Relaxed structures from a DFT study of Rh on Ga's site in Ga3AlAs4 (P-43m)

They can include metastable forms and reference structures, such as a clean host or a free molecule. Learned potentials proposed many of the starting structures, and made any amorphous part.

A periodic cell (Al12As48Ga35Rh, atomic moments summing to 1.4 μB), relaxed in r2SCAN:
96
Lattice="5.6712 11.3425 5.6712 5.6712 5.6712 -11.3425 -5.6712 11.3425 -5.6712" pbc="T T T"
As 1.352 18.419 -15.586
Ga 0.005 14.176 -14.176
Ga 2.815 17.016 -14.186
As 1.421 15.591 -12.755
As 4.233 18.432 -12.758
As 4.23 24.082 -12.761
Ga 2.865 8.519 -11.338
Al 0.005 11.343 -11.342
Ga -2.833 14.18 -11.341
Ga 2.841 14.174 -11.344
Al 0.024 17.001 -11.323
Al 5.657 17.021 -11.344
Ga 2.808 19.85 -11.34
Al 5.663 22.683 -11.344
As 4.307 9.93 -9.926
As 1.42 12.758 -9.924
As 7.077 12.762 -9.925
As -1.416 15.595 -9.922
As 4.251 15.597 -9.922
As 1.421 18.423 -9.904
As 4.247 21.267 -9.925
Ga 2.881 5.701 -8.516
Ga 0.005 8.509 -8.507
Rh 5.68 8.512 -8.518
Ga 2.858 11.338 -8.518
Ga 8.46 11.313 -8.504
Ga -0.007 14.171 -8.501
Ga 5.667 14.183 -8.5
Ga 2.838 17.008 -8.49
Ga 5.673 19.851 -8.504
Ga 2.837 22.686 -8.499
As 4.347 7.112 -7.094
As 1.433 9.924 -7.094
As 7.008 9.903 -7.066
As -1.427 12.749 -7.08
As 4.25 12.765 -7.082
As 1.404 15.592 -7.08
As 7.087 15.6 -7.083
As 4.26 18.432 -7.078
As 1.414 21.269 -7.083
As 7.097 21.272 -7.086
As 4.258 24.102 -7.084
Al 0.01 5.681 -5.672
Ga 2.869 8.514 -5.684
Al 0.009 11.342 -5.677
Ga -2.87 14.167 -5.662
Ga 2.829 14.181 -5.666
Ga 8.501 14.174 -5.668
Al -0.02 17.003 -5.666
Al 5.682 17.022 -5.662
Ga 2.83 19.847 -5.669
Al 5.654 11.364 -5.644
As 1.433 7.094 -4.265
As -1.418 9.935 -4.267
As 4.257 15.603 -4.254
As 9.932 15.589 -4.262
As 1.408 18.416 -4.259
As 7.108 18.443 -4.254
As 4.258 21.266 -4.259
As 4.251 9.933 -4.238
As 1.411 12.76 -4.248
As 7.089 12.768 -4.238
As -1.442 15.584 -4.249
Ga 0.008 8.521 -2.85
Ga 0.002 2.839 -2.84
Ga -2.834 5.677 -2.842
Ga 2.837 5.672 -2.835
Ga 5.668 8.506 -2.83
Ga 2.831 11.352 -2.823
Ga -0.013 14.177 -2.83
Ga 5.681 14.202 -2.827
Ga 2.833 17.014 -2.834
Ga -0.014 19.828 -2.844
Ga 2.836 22.679 -2.839
As 1.413 4.257 -1.42
As -1.414 7.102 -1.437
As 4.249 7.086 -1.412
As 1.41 9.931 -1.409
As 4.262 12.771 -1.412
As 1.41 15.598 -1.415
As 7.116 15.624 -1.414
As 4.258 18.429 -1.418
As 1.412 21.25 -1.432
Al 0 5.689 -0.021
Ga 2.831 8.508 0.003
Al 5.67 11.345 0.002
Ga 2.836 14.186 0.001
Ga 2.838 19.849 -0.006
As 4.252 9.925 1.417
As 1.412 12.762 1.413
As 7.089 12.758 1.416
As 4.26 15.604 1.413
As 1.414 18.43 1.409
Ga 2.831 11.344 2.832
As 4.256 12.759 4.245
Al 5.663 11.322 5.646

A periodic cell (Al12As48Ga35Rh, charge +2), relaxed in r2SCAN with forces of up to 0.12 eV/Å left:
96
Lattice="5.6712 11.3425 5.6712 5.6712 5.6712 -11.3425 -5.6712 11.3425 -5.6712" pbc="T T T"
As 1.391 18.473 -15.545
Ga 2.852 17.004 -14.13
As 1.423 15.577 -12.755
As 4.26 12.737 -12.742
As 4.252 24.09 -12.748
Al 0.005 11.337 -11.332
Ga 2.863 14.181 -11.326
Al 0.045 17.016 -11.342
Ga 2.863 19.81 -11.324
As 4.291 9.875 -9.877
As 1.436 12.752 -9.929
As -1.408 15.601 -9.944
As 4.268 15.609 -9.918
As 1.422 18.432 -9.913
As 4.261 21.279 -9.922
Rh 5.678 8.516 -8.504
Ga -2.836 11.343 -8.508
Ga 2.833 11.356 -8.454
Ga 0.017 14.19 -8.498
Ga 5.684 14.195 -8.499
Ga 2.853 17.018 -8.495
Ga 5.682 19.837 -8.502
Ga 0.011 19.855 -8.496
Ga 2.838 22.678 -8.497
Ga 5.679 25.503 -8.504
As 4.292 7.131 -7.138
As 1.406 9.924 -7.08
As 7.07 9.875 -7.128
As -1.426 12.759 -7.081
As 4.264 12.778 -7.083
As 1.425 15.607 -7.082
As 7.098 15.607 -7.081
As 4.262 18.439 -7.078
As 1.419 21.273 -7.079
As 7.104 21.279 -7.079
As 4.266 24.093 -7.086
Al 0.003 5.675 -5.68
Ga -2.832 8.5 -5.662
Ga 2.834 8.544 -5.659
Al 5.642 11.342 -5.672
Al -0.001 11.354 -5.655
Ga -2.819 14.22 -5.673
Ga 2.835 14.19 -5.659
Ga 8.502 14.172 -5.678
Al 0.019 17.033 -5.666
Al 5.67 17.011 -5.674
Al 11.31 17.015 -5.67
Ga 8.502 19.804 -5.685
Ga 2.836 19.855 -5.669
Ga 2.845 25.514 -5.679
As 1.43 7.08 -4.26
As 7.102 12.739 -4.267
As 1.423 12.762 -4.251
As -1.393 15.599 -4.252
As 4.261 15.603 -4.252
As 9.934 15.581 -4.252
As 4.255 21.27 -4.252
As -1.42 9.925 -4.247
As 4.261 9.927 -4.242
As 1.426 18.443 -4.239
As 7.08 18.432 -4.249
Ga 5.673 14.172 -2.854
Ga 8.501 17 -2.875
Ga -2.823 5.666 -2.84
Ga 2.865 5.683 -2.836
Ga 0.017 8.51 -2.815
Ga 2.843 11.359 -2.825
Ga 0.025 14.186 -2.826
Ga 2.841 17.017 -2.831
Ga -0.003 19.855 -2.829
Ga 5.66 19.851 -2.834
As 1.43 4.254 -1.432
As 4.267 7.094 -1.41
As 1.428 9.933 -1.411
As -1.392 12.762 -1.416
As 4.269 12.769 -1.412
As 1.431 15.603 -1.41
As 7.1 15.596 -1.418
As 4.257 18.434 -1.414
As 1.424 21.278 -1.393
Al 0.054 5.669 0.004
Ga 2.855 8.521 -0.001
Al 0.018 11.345 0.013
Al 5.682 11.351 0
Ga 2.847 14.185 0.001
Al 0.011 17.007 0.001
As 1.425 7.105 1.419
As 4.27 9.933 1.417
As 1.432 12.767 1.419
As 7.099 12.764 1.417
As 4.269 15.601 1.413
As 1.423 18.425 1.421
Ga 2.852 5.684 2.795
Ga 2.837 11.334 2.826
Ga 5.681 14.179 2.821
As 4.263 12.76 4.239

A periodic cell (Al12As48Ga35Rh, charge -2, atomic moments summing to 1.4 μB), relaxed in r2SCAN:
96
Lattice="5.6712 11.3425 5.6712 5.6712 5.6712 -11.3425 -5.6712 11.3425 -5.6712" pbc="T T T"
Ga 2.826 11.36 -14.167
Ga 0.001 14.218 -14.177
As 1.41 15.653 -12.771
As 4.237 18.446 -12.763
As 4.243 12.764 -12.737
Al 0.005 11.362 -11.353
Ga 2.818 14.207 -11.365
Al 5.654 17.033 -11.351
Al -0.042 17.057 -11.352
Ga 2.789 19.907 -11.388
Ga 2.88 8.563 -11.299
Al 5.641 11.313 -11.309
Al 5.669 22.707 -11.336
As 4.355 9.851 -9.855
As 7.087 12.746 -9.919
As 1.437 12.766 -9.948
As -1.407 15.601 -9.918
As 4.252 15.608 -9.929
As 1.417 18.449 -9.934
As 7.081 18.438 -9.927
As 4.25 21.277 -9.934
Ga 2.883 11.298 -8.568
Rh 5.672 8.326 -8.508
Ga 0.023 8.516 -8.503
Ga -2.819 11.341 -8.507
Ga 8.465 11.301 -8.457
Ga 0.031 14.174 -8.539
Ga 5.669 14.171 -8.507
Ga 2.827 17.029 -8.517
Ga 8.512 17.03 -8.498
Ga 5.671 19.872 -8.508
Ga 2.841 22.704 -8.512
Ga 2.851 5.723 -8.446
As 6.99 9.855 -7.165
As 1.438 9.937 -7.086
As 4.253 12.744 -7.096
As -1.36 12.755 -7.133
As 1.418 15.604 -7.091
As 7.088 15.605 -7.087
As 4.257 18.438 -7.094
As 9.924 18.443 -7.077
As 1.414 21.277 -7.095
As 7.089 21.274 -7.081
As 4.253 24.127 -7.089
As 4.208 7.144 -7.019
Ga 2.83 2.852 -5.66
Al -0.003 5.671 -5.658
Ga -2.821 8.524 -5.673
Al 0.013 11.336 -5.686
Al 5.7 11.314 -5.705
Al -5.626 11.386 -5.661
Ga -2.784 14.15 -5.72
Ga 2.842 14.171 -5.686
Ga 8.527 14.204 -5.654
Al -0.006 17.015 -5.673
Al 5.682 17.03 -5.666
Ga 2.841 19.86 -5.676
Ga 2.791 8.479 -5.631
As -1.399 9.932 -4.251
As 4.244 9.936 -4.264
As -4.204 12.822 -4.325
As 1.413 12.767 -4.255
As 7.083 12.77 -4.26
As -1.428 15.612 -4.265
As 4.254 15.603 -4.262
As 1.42 18.433 -4.265
As 7.102 18.441 -4.256
As 4.268 21.273 -4.263
As 1.373 7.087 -4.207
As 9.933 15.65 -4.243
Ga -2.856 11.395 -2.9
Ga 0.007 2.845 -2.817
Ga 2.821 5.664 -2.833
Ga -0.027 8.505 -2.809
Ga 5.659 8.513 -2.847
Ga 2.834 11.342 -2.837
Ga -0.021 14.189 -2.845
Ga 5.666 14.179 -2.831
Ga 2.84 17.019 -2.834
Ga 0.008 19.851 -2.834
As 1.425 4.26 -1.399
As 4.245 7.094 -1.417
As 1.407 9.936 -1.409
As 4.242 12.764 -1.408
As 1.406 15.608 -1.418
As 7.073 15.597 -1.414
As -1.417 18.442 -1.417
As 4.263 18.435 -1.417
As 1.418 21.271 -1.423
Ga 2.821 8.504 0.012
Al 5.672 11.348 0.003
Ga 2.829 14.195 0.009
As 4.253 9.931 1.416
As 7.089 12.76 1.424
As 4.248 15.606 1.43
As 1.418 18.455 1.417

A periodic cell (Al12As48Ga35Rh, charge -1, atomic moments summing to 2.1 μB), relaxed in r2SCAN:
96
Lattice="5.6712 11.3425 5.6712 5.6712 5.6712 -11.3425 -5.6712 11.3425 -5.6712" pbc="T T T"
As 1.404 18.439 -15.579
Ga 2.834 11.341 -14.177
Ga 0.002 14.189 -14.178
Ga 2.828 22.671 -14.156
As 4.253 12.758 -12.758
As 1.418 15.607 -12.761
As 4.247 18.427 -12.763
Al -0.019 17.023 -11.358
Ga 2.827 19.871 -11.361
Ga 2.848 8.524 -11.33
Al 5.654 11.326 -11.332
Ga 2.83 14.181 -11.35
As 4.272 9.905 -9.912
As 1.411 12.764 -9.935
As -1.415 15.593 -9.926
As 4.257 15.594 -9.93
As 1.417 18.43 -9.94
As 4.262 21.269 -9.926
Ga 2.845 5.679 -8.481
Ga 0.01 8.504 -8.511
Rh 5.673 8.502 -8.509
Ga -2.828 11.338 -8.505
Ga 2.844 11.328 -8.539
Ga -0.001 14.174 -8.512
Ga 5.673 14.167 -8.508
Ga 2.832 17.015 -8.519
Ga 5.672 19.85 -8.508
Ga 2.836 22.686 -8.513
As 4.271 7.101 -7.107
As 1.427 9.923 -7.093
As 7.073 9.907 -7.108
As 4.253 12.746 -7.095
As -1.406 12.754 -7.092
As 1.416 15.597 -7.092
As 7.087 15.594 -7.088
As 4.253 18.426 -7.092
As 9.924 18.424 -7.08
As 1.411 21.266 -7.095
As 7.082 21.267 -7.091
As 4.253 24.104 -7.092
Ga -2.828 8.507 -5.673
Ga 2.842 8.477 -5.689
Al 0.008 11.331 -5.681
Al 5.688 11.328 -5.689
Al -5.651 11.352 -5.66
Ga -2.844 14.145 -5.658
Ga 2.837 14.169 -5.683
Ga 8.515 14.18 -5.665
Al -0.008 17.003 -5.674
Al 5.677 17.015 -5.67
Ga 2.833 19.847 -5.677
Al 5.671 22.687 -5.678
As -1.401 9.916 -4.258
As 4.254 9.92 -4.271
As 1.417 12.754 -4.259
As 7.083 12.76 -4.256
As -1.424 15.594 -4.258
As 4.253 15.594 -4.263
As 9.927 15.607 -4.254
As 1.416 18.422 -4.263
As 7.096 18.424 -4.256
As 4.257 21.265 -4.261
As 1.411 7.08 -4.25
Ga 5.667 8.5 -2.85
Ga -2.84 11.345 -2.863
Ga 0.002 2.83 -2.822
Ga 2.828 5.658 -2.834
Ga 0.001 8.495 -2.833
Ga 2.837 11.327 -2.845
Ga -0.008 14.172 -2.841
Ga 5.665 14.174 -2.836
Ga 2.838 17.009 -2.837
Ga 0.009 19.848 -2.839
As 1.419 4.247 -1.404
As 4.252 7.083 -1.421
As 1.416 9.921 -1.415
As 4.248 12.749 -1.42
As 1.413 15.594 -1.419
As 7.076 15.589 -1.416
As -1.409 18.436 -1.418
As 4.258 18.427 -1.42
As 1.419 21.265 -1.42
Ga 2.831 8.495 0.004
Al -0.006 11.343 -0.009
Al 5.671 11.339 -0.001
Ga 2.835 14.174 0
Ga 8.503 14.178 0.001
Al 0.003 17.018 0
Al 5.669 17.007 0.004
As 1.416 7.074 1.417
As 4.255 9.922 1.413
As 1.414 12.753 1.414
As 7.087 12.755 1.419
As 4.254 15.59 1.42
As 1.418 18.434 1.417
Ga 2.838 11.341 2.838

A periodic cell (Al12As48Ga35Rh, charge +1, atomic moments summing to 0.7 μB), relaxed in r2SCAN:
96
Lattice="5.6712 11.3425 5.6712 5.6712 5.6712 -11.3425 -5.6712 11.3425 -5.6712" pbc="T T T"
As 1.402 18.467 -15.507
Ga -0.001 14.188 -14.175
Ga 2.854 17.003 -14.147
As 1.42 15.596 -12.752
As 4.238 24.1 -12.757
Al 5.642 5.704 -11.32
Al -0.013 11.363 -11.34
Ga 2.843 14.188 -11.332
Al 0.032 17.025 -11.338
Ga 2.844 19.827 -11.341
As 4.24 9.956 -9.903
As 1.394 12.789 -9.927
As 7.085 12.774 -9.924
As -1.423 15.623 -9.938
As 4.259 15.607 -9.92
As 1.425 18.436 -9.909
As 4.246 21.283 -9.928
As 7.081 24.116 -9.929
Ga 2.845 5.694 -8.532
Ga -0.013 8.524 -8.505
Rh 5.642 8.541 -8.545
Ga -2.847 11.362 -8.503
Ga 2.802 11.383 -8.494
Ga -0.015 14.211 -8.493
Ga 5.674 14.191 -8.501
Ga 2.845 17.018 -8.492
Ga 8.507 17.023 -8.504
Ga 5.669 19.852 -8.506
Ga 2.826 22.695 -8.505
As 4.322 7.139 -7.126
As 1.403 9.945 -7.089
As 7.052 9.857 -7.133
As -1.437 12.775 -7.072
As 4.248 12.774 -7.092
As 1.417 15.608 -7.077
As 7.086 15.611 -7.083
As 4.253 18.446 -7.076
As 9.924 18.456 -7.087
As 1.413 21.282 -7.082
As 7.081 21.296 -7.091
As 4.246 24.116 -7.093
Ga 2.833 2.851 -5.674
Al 0 5.691 -5.68
Ga -2.845 8.524 -5.671
Ga 2.847 8.55 -5.683
Al 5.643 11.335 -5.691
Al -0.005 11.365 -5.663
Ga -2.85 14.219 -5.655
Ga 2.835 14.189 -5.662
Ga 8.495 14.183 -5.677
Al 0.006 17.035 -5.665
Al 5.67 17.026 -5.668
Ga 2.83 19.867 -5.664
Ga 8.494 19.86 -5.678
As 1.434 7.102 -4.274
As -1.416 9.935 -4.261
As 7.082 12.75 -4.273
As 4.255 15.614 -4.253
As 9.922 15.599 -4.255
As 7.082 18.453 -4.25
As 4.258 9.936 -4.244
As 1.419 12.768 -4.249
As -1.404 15.607 -4.25
As 1.414 18.45 -4.241
As 4.247 21.29 -4.25
Ga -0.002 2.856 -2.841
Ga -2.834 5.691 -2.843
Ga 2.838 5.691 -2.835
Ga 0.015 8.527 -2.839
Ga 5.675 8.516 -2.827
Ga 2.838 11.36 -2.827
Ga 0.012 14.189 -2.827
Ga 5.671 14.188 -2.849
Ga 2.836 17.03 -2.832
Ga -0.012 19.869 -2.826
As 1.408 4.275 -1.416
As -1.416 7.106 -1.425
As 4.256 7.097 -1.412
As 1.424 9.935 -1.41
As -1.399 12.76 -1.411
As 4.261 12.777 -1.414
As 1.42 15.613 -1.413
As 7.098 15.62 -1.422
As 4.249 18.449 -1.413
As 1.405 21.303 -1.394
Al 0.002 5.696 -0.002
Ga 2.845 8.519 0.004
Al 0.013 11.348 0.012
Al 5.672 11.359 0.001
Ga 2.84 14.196 0
Al -0.002 17.024 -0.002
As 4.257 9.943 1.421
As 1.424 12.774 1.42
As 7.085 12.778 1.417
As 4.258 15.618 1.412
Ga 2.826 5.67 2.811

A periodic cell (Al6As24Ga17Rh, atomic moments summing to 1.4 μB), relaxed in r2SCAN:
48
Lattice="-5.6712 -5.6712 5.6712 -5.6712 5.6712 5.6712 -5.6712 0 -11.3425" pbc="T T T"
Al -5.681 0.015 -11.294
As -7.114 1.405 -7.165
As -9.942 4.27 -7.063
Al -5.66 0.017 -5.72
Ga -8.497 2.824 -5.708
Ga -8.515 -2.844 -5.633
Al -11.338 -0.011 -5.627
As -7.075 -1.393 -4.274
As -9.917 1.436 -4.263
As -9.909 -4.262 -4.179
As -12.749 -1.409 -4.139
Ga -8.468 0.045 -2.864
Rh -11.338 -2.848 -2.823
Ga -2.836 0.02 -2.835
Ga -11.343 2.836 -2.831
As -9.928 -1.395 -1.519
As -4.253 -1.416 -1.433
As -12.773 1.437 -1.409
As -7.065 1.433 -1.417
As -9.909 4.247 -1.425
Ga -8.512 -2.833 -0.065
Al -11.342 0 -0.043
Al -5.671 -0.005 -0.004
Ga -8.501 2.835 0.004
As -9.909 -4.247 1.383
As -12.718 -1.444 1.381
As -7.115 -1.413 1.4
As -9.922 1.406 1.408
As -4.268 1.4 1.434
As -7.089 4.257 1.433
Ga -11.305 -2.841 2.83
Ga -5.709 -2.838 2.84
Ga -2.876 -0.051 2.846
Ga -14.138 -0.048 2.818
Ga -8.506 0.002 2.841
Ga -11.343 2.837 2.816
Ga -5.671 2.835 2.854
As -12.742 1.398 4.236
As -7.1 -4.246 4.285
As -9.898 -1.421 4.277
As -4.292 -1.449 4.287
As -7.083 1.403 4.273
Ga -8.492 -2.833 5.737
Al -11.338 -0.004 5.679
Ga -8.513 2.833 5.663
As -9.945 1.437 7.093
As -7.104 4.241 7.094
Ga -8.546 0.034 8.537

A periodic cell (Al6As24Ga17Rh, charge +2), relaxed in HSE06:
48
Lattice="-5.6712 -5.6712 5.6712 -5.6712 5.6712 5.6712 -5.6712 0 -11.3425" pbc="T T T"
As -7.081 1.463 -7.129
Ga -8.51 -2.77 -5.686
Al -11.307 0.008 -5.671
Al -5.616 0.023 -5.682
Ga -8.522 2.898 -5.653
As -7.08 -1.389 -4.28
As -9.924 1.43 -4.264
As -9.975 -4.186 -4.196
As -12.726 -1.468 -4.199
As -4.258 1.428 -4.233
Ga -8.495 0.019 -2.891
Rh -11.363 -2.833 -2.82
Ga -14.201 0.014 -2.78
Ga -2.842 -0.017 -2.835
Ga -11.351 2.846 -2.834
Ga -5.681 2.835 -2.815
As -9.974 -1.466 -1.471
As -15.623 -1.387 -1.384
As -4.261 -1.425 -1.42
As -12.782 1.436 -1.402
As -7.109 1.4 -1.416
As -9.929 4.241 -1.408
Ga -8.498 -2.891 0.005
Al -11.398 0.007 -0.001
Al -5.685 -0.015 -0.012
Al -0.075 0.024 0.016
Ga -8.508 2.819 0.007
As -12.774 -1.391 1.441
As -7.112 -1.418 1.398
As -9.926 1.386 1.4
As -4.297 1.422 1.42
As -7.097 4.243 1.419
Ga -5.675 -2.841 2.81
Ga -8.514 -0.017 2.835
Ga -2.848 0.003 2.773
Ga -11.333 2.834 2.812
Ga -14.191 0.01 2.899
Ga -5.696 2.839 2.86
As -7.098 -4.24 4.236
As -4.264 -1.398 4.238
As -9.921 -1.416 4.271
As -12.734 1.419 4.252
As -7.101 1.388 4.271
Ga -8.532 -2.888 5.664
Al -11.346 -0.015 5.686
Ga -8.522 2.82 5.661
As -9.915 1.398 7.085
As -7.103 4.239 7.085

A periodic cell (Al6As24Ga17Rh, charge +1, net moment 1 μB), relaxed in HSE06:
48
Lattice="-5.6712 -5.6712 5.6712 -5.6712 5.6712 5.6712 -5.6712 0 -11.3425" pbc="T T T"
As -7.088 -1.397 -9.921
As -7.148 1.515 -7.064
As -9.95 4.282 -7.053
Ga -8.447 -2.792 -5.731
Al -5.644 0.053 -5.699
Al -11.365 -5.618 -5.643
Al -11.312 -0.03 -5.643
Ga -8.563 2.881 -5.611
As -9.864 -4.157 -4.272
As -7.062 -1.39 -4.289
As -12.702 -1.496 -4.159
As -9.943 1.415 -4.235
Ga -8.505 -0.016 -2.877
Rh -11.342 -2.942 -2.833
Ga -14.178 -0.014 -2.797
Ga -2.832 -0.015 -2.837
Ga -5.666 2.832 -2.823
Ga -11.341 2.856 -2.835
As -9.987 -1.496 -1.505
As -4.252 -1.426 -1.416
As -12.739 1.417 -1.435
As -7.109 1.401 -1.429
As -9.922 4.274 -1.421
Ga -8.506 -2.875 -0.019
Al -11.37 -0.028 -0.026
Al -5.682 -0.006 -0.013
Ga -8.51 2.833 -0.007
As -9.916 -4.249 1.426
As -12.762 -1.403 1.436
As -7.105 -1.421 1.394
As -9.923 1.383 1.389
As -4.281 1.417 1.416
As -7.083 4.242 1.418
Ga -5.671 -2.838 2.821
Ga -8.504 -0.01 2.835
Ga -2.837 0.03 2.816
Ga -11.326 2.836 2.808
Ga -14.169 0.029 2.857
Ga -5.679 2.834 2.861
As -7.091 -4.247 4.245
As -4.248 -1.404 4.24
As -9.907 -1.42 4.275
As -12.724 1.419 4.252
As -7.082 1.382 4.283
Ga -8.502 -2.872 5.687
Al -11.329 -0.005 5.685
Ga -8.499 2.832 5.676
As -9.902 1.404 7.099

A periodic cell (Al6As24Ga17Rh, net moment 2 μB), relaxed in HSE06:
48
Lattice="-5.6712 -5.6712 5.6712 -5.6712 5.6712 5.6712 -5.6712 0 -11.3425" pbc="T T T"
As -7.079 -1.389 -9.915
Ga -8.488 0.051 -8.507
As -9.889 -1.406 -7.093
As -7.103 1.514 -7.074
As -9.946 4.266 -7.058
Al -11.353 -5.619 -5.656
Ga -8.45 -2.837 -5.717
Al -11.338 -0.045 -5.657
Al -5.657 0.05 -5.686
Ga -8.561 2.835 -5.627
As -9.912 -4.154 -4.265
As -7.066 -1.406 -4.283
As -9.949 1.383 -4.227
Rh -11.343 -2.834 -2.832
Ga -8.514 -0.05 -2.839
Ga -14.168 -0.05 -2.835
Ga -2.832 -0.011 -2.837
Ga -11.34 2.843 -2.835
Ga -5.696 2.835 -2.847
As -9.912 -1.513 -1.399
As -4.247 -1.423 -1.411
As -12.732 1.385 -1.444
As -7.106 1.4 -1.428
As -9.929 4.282 -1.427
Ga -8.457 -2.853 0.039
Al -11.344 -0.043 -0.012
Al -5.676 -0.003 -0.002
Ga -8.512 2.843 -0.02
As -9.913 -4.246 1.432
As -12.793 -1.405 1.423
As -7.067 -1.412 1.44
As -9.92 1.405 1.393
As -4.273 1.422 1.412
As -7.089 4.246 1.413
Ga -5.641 -2.837 2.843
Ga -8.504 0.007 2.835
Ga -14.192 0.053 2.835
Ga -11.328 2.837 2.821
Ga -5.679 2.837 2.852
As -7.094 -4.244 4.239
As -9.943 -1.413 4.231
As -12.735 1.422 4.259
As -7.087 1.404 4.278
Ga -8.551 -2.852 5.63
Al -11.333 -0.003 5.674
Ga -8.496 2.843 5.688
As -7.101 -1.514 7.076
As -9.902 1.401 7.096

A periodic cell (Al6As24Ga17Rh, charge -1, net moment 3 μB), relaxed in HSE06:
48
Lattice="-5.6712 -5.6712 5.6712 -5.6712 5.6712 5.6712 -5.6712 0 -11.3425" pbc="T T T"
As -7.087 -1.414 -9.921
Ga -8.5 -0.002 -8.478
As -9.927 -1.426 -7.071
As -7.073 1.417 -7.098
Ga -8.512 -2.867 -5.656
Al -11.351 -0.005 -5.661
Al -5.684 -0.002 -5.674
Ga -8.498 2.803 -5.685
As -9.942 -4.249 -4.239
As -12.74 -1.431 -4.244
As -7.097 -1.419 -4.25
As -9.926 1.412 -4.248
Rh -11.344 -2.841 -2.833
Ga -5.683 -2.832 -2.83
Ga -8.516 -0.008 -2.816
Ga -2.833 0.006 -2.837
Ga -11.34 2.829 -2.834
As -15.584 -1.419 -1.419
As -9.941 -1.43 -1.427
As -4.255 -1.413 -1.416
As -12.756 1.413 -1.421
As -7.078 1.426 -1.42
As -9.922 4.259 -1.42
Ga -8.513 -2.815 -0.013
Al -16.998 -0.001 0.005
Al -11.33 -0.004 -0.01
Al -5.669 0.007 0.006
Ga -8.505 2.842 -0.006
As -9.919 -4.256 1.409
As -12.755 -1.425 1.401
As -7.086 -1.412 1.424
As -9.927 1.429 1.42
As -4.243 1.412 1.416
As -7.082 4.257 1.417
Ga -11.335 -2.83 2.821
Ga -5.674 -2.831 2.849
Ga -14.181 0.001 2.807
Ga -8.505 0.013 2.835
Ga -5.653 2.839 2.83
As -9.924 -1.411 4.247
As -7.081 1.428 4.25
As -7.089 -4.256 4.261
As -12.764 1.412 4.256
Ga -8.495 -2.815 5.681
Al -11.34 0.007 5.668
Ga -8.502 2.842 5.674
As -9.929 1.427 7.09
Ga -8.492 -0.009 8.486

A periodic cell (Al6As24Ga17Rh, charge -2, net moment 2 μB), relaxed in HSE06:
48
Lattice="-5.6712 -5.6712 5.6712 -5.6712 5.6712 5.6712 -5.6712 0 -11.3425" pbc="T T T"
As -7.075 -1.37 -9.912
Ga -8.503 0.03 -8.443
As -9.932 -1.424 -7.072
As -7.153 1.458 -7.019
Al -11.291 -5.635 -5.666
Ga -8.454 -2.863 -5.711
Al -5.72 0.035 -5.674
Al -11.372 -0.039 -5.625
Ga -8.555 2.806 -5.633
As -9.854 -4.212 -4.323
As -12.668 -1.498 -4.177
As -7.086 -1.418 -4.247
As -9.955 1.4 -4.218
Rh -11.34 -3.045 -2.837
Ga -5.686 -2.836 -2.827
Ga -8.549 -0.049 -2.792
Ga -2.834 0.008 -2.835
Ga -11.341 2.84 -2.835
As -10.011 -1.498 -1.497
As -12.725 1.399 -1.453
As -7.103 -4.252 -1.407
As -4.26 -1.408 -1.404
As -7.093 1.428 -1.43
As -9.935 4.303 -1.429
Ga -8.544 -2.776 -0.04
Al -11.306 -0.04 -0.046
Al -5.68 0.024 0.01
Ga -8.522 2.858 -0.02
As -9.91 -4.25 1.403
As -12.749 -1.424 1.4
As -7.09 -1.411 1.424
As -9.938 1.426 1.406
As -4.235 1.42 1.409
As -7.08 4.263 1.406
Ga -11.335 -2.831 2.817
Ga -14.177 0.03 2.772
Ga -8.505 0.028 2.836
Ga -5.653 2.837 2.828
Ga -5.674 -2.832 2.854
As -9.92 -1.41 4.249
As -7.1 -4.25 4.268
As -7.069 1.426 4.266
Ga -8.466 -2.775 5.71
Al -11.332 0.023 5.663
Ga -8.488 2.858 5.69
As -9.916 1.427 7.101
Ga -8.46 -0.049 8.461
As -9.924 -1.417 9.92

A periodic cell (Al6As24Ga17Rh, charge -4), relaxed in HSE06:
48
Lattice="-5.6712 -5.6712 5.6712 -5.6712 5.6712 5.6712 -5.6712 0 -11.3425" pbc="T T T"
As -7.064 -1.395 -9.917
Ga -8.467 -0.002 -8.394
As -6.986 1.452 -7.165
As -9.925 -1.464 -7.035
Al -5.756 -0.01 -5.692
Ga -8.458 2.706 -5.746
Ga -8.533 -2.961 -5.618
As -9.922 1.38 -4.251
As -4.242 1.39 -4.299
As -9.997 -4.225 -4.199
As -12.676 -1.491 -4.207
As -7.115 -1.455 -4.234
Rh -11.328 -2.848 -2.852
Ga -5.701 -2.84 -2.809
Ga -8.55 -0.055 -2.766
Ga -2.828 0.008 -2.845
Ga -11.33 2.791 -2.844
As -15.55 -1.455 -1.455
As -9.992 -1.494 -1.481
As -7.135 -4.271 -1.426
As -4.255 -1.405 -1.403
As -12.736 1.384 -1.437
As -7.052 1.447 -1.433
As -9.93 4.277 -1.439
Al -11.277 -0.045 -0.056
Ga -8.539 -2.755 -0.043
Al -16.91 -0.013 0.006
Al -5.66 0.035 0.022
Ga -8.515 2.852 -0.03
As -12.736 -1.469 1.342
As -7.068 -1.397 1.447
As -9.94 1.448 1.42
As -4.187 1.401 1.41
As -7.071 4.266 1.389
Ga -14.193 -0.007 2.706
Ga -11.316 -2.826 2.779
Ga -8.497 0.052 2.832
Ga -5.624 2.831 2.792
Ga -5.678 -2.828 2.878
As -9.928 -1.397 4.217
As -7.05 1.448 4.239
As -7.081 -4.287 4.28
Al -11.338 0.035 5.637
Ga -8.45 -2.759 5.694
Al -5.712 -0.048 5.713
Ga -8.48 2.854 5.684
As -9.943 1.447 7.087
Ga -8.444 -0.049 8.42
